Calculated properties

r2SCAN meta-GGA gives wurtzite Si$_{0.5}$Ge$_{0.5}$(11$\bar{2}$0) (7.8 Å thick hydrogen-passivated film) a centre-to-centre vertical distance between the film's highest and lowest atoms other than hydrogen of 5.804 Å and a smallest separation between two non-hydrogen atoms of 2.382 Å.
DFT-LDA gives the (111) surface of diamond-cubic Ge in Fd-3m (9.8 Å film, hydrogen-capped) a centre-to-centre vertical distance between the film's highest and lowest atoms other than hydrogen of 7.210 Å and a smallest separation between two non-hydrogen atoms of 2.425 Å.
DFT (PBEsol) gives Si-XII(10$\bar{1}$1) (15.0 Å thick hydrogen-passivated film) a centre-to-centre vertical distance between the film's highest and lowest atoms other than hydrogen of 14.00 Å and a smallest separation between two non-hydrogen atoms of 2.323 Å.
DFT (PBE) gives Sn(0001) in P6$_{3}$/mmc, no. 194 (15.3 Å thick hydrogen-passivated film) a centre-to-centre vertical distance between the film's highest and lowest atoms other than hydrogen of 12.34 Å and a smallest separation between two non-hydrogen atoms of 2.862 Å.